Computed values

Task: estimate the DFT-r2SCAN result for the O interstitial near the SiO2/Si(001) interface (model 3) (0.1 Å into the Si from interface 1, bonded to 2 Si at charge 0, bonded to 2 Si at charge -2) (remark: one site in one model; shallow levels aren't counted).
Answer: charge state stable for all Fermi levels in the Si band gap 0.00 e

Task: estimate the DFT-HSE06 result for oxygen vacancy near the Si4O5N2/Si(001) interface (1.5 Å from interface 1 on the amorphous Si4O5N2 side) (remark: one site in one model; shallow levels aren't counted).
Answer: charge state stable for all Fermi levels in the Si band gap 0.00 e